Calculated properties

* alpha-CoSO<sub>4</sub>, T/K = 300: r²SCAN+U κ<sub>L</sub> along a 8.0 W/mK, κ<sub>L</sub> along b 5.8 W/mK, lattice thermal conductivity κ<sub>l</sub> in the c direction 5.5 W/mK
* Ga1 Ni2 S2 Se1 [P1], T/K = 300: DFT (r2SCAN) phonon thermal conductivity 3.5 W/mK, isotopically pure lattice thermal conductivity 3.5 W/mK, lattice contribution to the thermal conductivity with 100 nm grains 2.4 W/mK, lattice thermal diffusivity 1.7 mm²/s, isochoric heat capacity per unit volume 2.01 MJ/(m³ K), anharmonic linewidth/frequency (heat-capacity-weighted, %) 1.4
* Be2 Ca1 P2 [P-3m1], T/K = 300: DFT (r2SCAN) phonon thermal conductivity 23 W/mK, isotopically pure lattice thermal conductivity 24 W/mK, lattice contribution to the thermal conductivity with 100 nm grains 16 W/mK, lattice thermal diffusivity 11 mm²/s, isochoric heat capacity per unit volume 2.10 MJ/(m³ K), anharmonic linewidth/frequency (heat-capacity-weighted, %) 0.68
* orthorhombic NdFeO<sub>3</sub>, T/K = 300: r²SCAN+U κ<sub>L</sub> along a 5.2 W/mK, κ<sub>L</sub> along b 6.6 W/mK, lattice thermal conductivity κ<sub>l</sub> in the c direction 6.5 W/mK
* B2 Ba2 Co1 O6 [C2/m], T/K = 300: r²SCAN+U κ<sub>L</sub> along a 2.7 W/mK, κ<sub>L</sub> along b 2.9 W/mK, lattice thermal conductivity κ<sub>l</sub> in the c direction 2.0 W/mK
* Ga1 O4 Sc1 Zn1 [R3m], T/K = 300: DFT (r2SCAN) phonon thermal conductivity 14 W/mK, isotopically pure lattice thermal conductivity 15 W/mK, lattice contribution to the thermal conductivity with 100 nm grains 8.0 W/mK, lattice thermal diffusivity 5.1 mm²/s, isochoric heat capacity per unit volume 2.82 MJ/(m³ K), anharmonic linewidth/frequency (heat-capacity-weighted, %) 2.0
* Al1 F3 [Cmcm], T/K = 300: DFT (r2SCAN) κ<sub>L</sub> along a 10 W/mK, κ<sub>L</sub> along b 8.7 W/mK, lattice thermal conductivity κ<sub>l</sub> in the c direction 14 W/mK; vs measured: Al1 F3 (phase not stated): thermal conductivity = 0.31 W/(m K) (cross-plane, 0.194-0.544 um film on sapphire)
* cation-ordered orthorhombic ZnTiN<sub>2</sub>, T/K = 600: DFT (r2SCAN) phonon thermal conductivity 11 W/mK, isotopically pure lattice thermal conductivity 11 W/mK, lattice contribution to the thermal conductivity with 100 nm grains 6.1 W/mK, lattice thermal diffusivity 3.5 mm²/s, isochoric heat capacity per unit volume 3.17 MJ/(m³ K), anharmonic linewidth/frequency (heat-capacity-weighted, %) 2.7